First-principles data

| formula | space group | system | observed | functional | remark | result |
|---|---|---|---|---|---|---|
| La3Ni2 | R-3 | - | - | BLYP | - | density of states N(E) averaged over approximately E_F ± 0.4 eV 1.185 states/eV per atom |
| trigonal Mg6S3SeTe2 | P3m1 | - | - | PET-OMAD-S (machine-learned potential) | - | ΔH_f -1.15 eV atom⁻¹ |
| theta-TaN | P-6m2 | at 3 GPa | TaN (ε, hexagonal, P-62m) at ambient pressure: band gap 0 eV (a metal, no gap) | GGA-PBEsol | - | calculated band-gap energy 0.00 eV |
| In2GaAlSe6 | P-6m2 | - | - | r²SCAN | without LO-TO splitting | highest optical phonon frequency at Γ 356 cm^-1 |
| rhombohedral Li2SnWO6 | R3 | - | - | GGA-PBEsol | - | reciprocal of the direction-averaged inverse hole effective mass 2.323 m_0 |
| LiInO2 | R-3m | - | - | GGA-PBEsol | - | volume 13.5 Å³/atom |
| cubic ZrAg5 | F-43m | - | - | PET-OMat-S (machine-learned potential) | - | Hill shear modulus 39.35 GPa; VRH Young's modulus 103.7 GPa; c11 136.1 GPa; c12 74.53 GPa; c44 46.39 GPa; polycrystalline Poisson's ratio ν (Hill average) 0.318 |
| tetragonal InSnTe2 | P4/mmm | +0.5% (001) biaxial strain | - | r²SCAN | - | volume 31.6 Å³/atom |
| trigonal HfZrCrN3 | P3m1 | - | - | SevenNet-l3i5 (machine-learned potential) | not the ground state | bulk modulus B_0 193 GPa |
| Mg2Nb2CrO8 | C2/c | - | - | PBE+U | - | largest local magnetic moment (spin contribution) 3.670 μB |
| tetragonal HfVO4 | P-4m2 | - | - | LDA+U | doubtful | m_e* 0.75 m_0 |
| Hf10V3Ge | P63/mmc | - | - | GGA-PBE | - | volume 20.2 Å³/atom |